Computed values

Ca3Hf3Cd2C2 (P-4m2), +1.5% biaxial strain in the (001) plane / DFT (r2SCAN) (remark: doubtful: the average over energy may be far from the value at the Fermi level itself, and can even change the other way) / density of states within about 0.2 eV of the Fermi level: 0.747 states/eV per atom
ZrSi₂O₆ (C222), +4.5% isotropic strain within the (001) plane / CHGNet 0.3.0 (machine-learned potential) / energy relative to the unstrained cell: 16.15 meV/atom / mean in-plane stress, positive in tension: 3.339 GPa
Pb3Zr2O7 (I4/mmm) / WC / mean electron mass: 0.40 m_e
Pd₅IrGeSi₂ (Amm2), -3% isotropic strain within the (010) plane / PET-OMAD-S (machine-learned potential) / energy relative to the unstrained cell: 14.72 meV/atom / mean in-plane stress, positive in tension: -5.820 GPa
BaTi₂Sb₂S (P4/mmm), ε_[001] = +1.6%, uniaxial / DFT-PBEsol / volume: 23.9 Å³/atom
CdHgS₂ (P4/mmm) / DFT (r2SCAN) / density: 7.542 g/cm³ / mean distance to the nearest neighbour: 2.746 Å / lattice constant a: 3.884 Å / lattice constant c: 5.505 Å / mean distance from the S site to its 6 nearest neighbours: 2.748 Å
Na₂NiCl₄ (I4₁/amd), +4.5% (001) biaxial strain, out-of-plane dimension fixed / PET-OMat-S (machine-learned potential) / energy relative to the unstrained cell: 16.38 meV/atom / mean in-plane stress, positive in tension: 2.116 GPa
HfZr₂N₃ (P-3m1), ε_[11-20] = -0.5%, uniaxial / DFT-PBE / volume: 11.9 Å³/atom